Computed values

[vdW-DF-cx] Pb4C3Ge [I-42m, #121]: calculated E_g = 0.0 eV
[evGW@r2SCAN] alpha-lithium aluminate: calculated E_g = 10.5 eV